Crystal, Space group, Method, Result
C24H20BrNO3, "P1, no. 1", r²SCAN+rVV10 shifted to the HSE06 gap, refractive index at long wavelengths 1.74; electronic permittivity 3.04; refractive index at 589 nm 1.78; birefringence at long wavelengths 0.130; birefringence at 589 nm 0.147; Abbe number 27
Cs3KIn2Br6, "C2/m, no. 12", r²SCAN+rVV10, volume 39.4 Å³/atom
ZrTiZnN, "Cmcm, no. 63", DFT-r2SCAN, resistivity times mean free path along worst axis 29.0 ×10⁻¹⁶ Ω m²
K6Ti2O7, "P21/c, no. 14", DFT-r2SCAN, "electrons per atom (filled shells, K 3p) 6.0; band centre from the valence band top (filled shells, K 3p) -12.11 eV; electrons per atom (filled shells, Ti 3d) 2.2; band centre from the valence band top (filled shells, Ti 3d) -1.76 eV; electrons per atom (filled shells, O 2p) 5.1; band centre from the valence band top (filled shells, O 2p) -1.09 eV"
RuBrCl5, C2/c, r²SCAN+rVV10, hole density of states mass 5.5 m_e; effective density of valence states at 300 K 3.2e+20 per cm³; distance to the next valence band of its spin 0.00 eV
RbNa6SbO6, R-3m, r²SCAN with spin–orbit coupling, r2SCAN gap with the coupling 2.51 eV
ordered In0.125Ga0.875N, "Cm, no. 8", DFT-r2SCAN, electron effective mass 0.17 m_e
ScPtIn4, Cmcm, DFT-r2SCAN, field gradient Vzz (Sc) 4.59 ×10²¹ V/m²; field gradient's asymmetry (Sc) 0.41; quadrupole coupling size (Sc) 24.4 MHz; highest NQR line (Sc) 5.15 MHz
Hf2TiPt4Sb4, "I-42m, no. 121", DFT-r2SCAN, electron density of states mass 0.42 m_e; effective density of conduction states at 300 K 6.9e+18 per cm³; distance to the next conduction band 0.12 eV; hole mass 0.46 m_e; hole density of states mass 1.5 m_e; effective density of valence states at 300 K 4.8e+19 per cm³
Ca2IrAuC, "P4/mmm, no. 123", DFT-r2SCAN, elastic constant (C11) 136 GPa; elastic constant (C12) 25.7 GPa; elastic constant (C13) 27.8 GPa; elastic constant (C33) 445 GPa; elastic constant (C44) 22.0 GPa; elastic constant (C66) 29.0 GPa
IrTe7Br7, "P-1, no. 2", r²SCAN+rVV10, volume 31.2 Å³/atom
MgRuB, "Fddd, no. 70", DFT-r2SCAN, elastic constant (C11) 245 GPa; elastic constant (C12) 147 GPa; elastic constant (C13) 118 GPa; elastic constant (C22) 244 GPa; elastic constant (C23) 98.2 GPa; elastic constant (C33) 303 GPa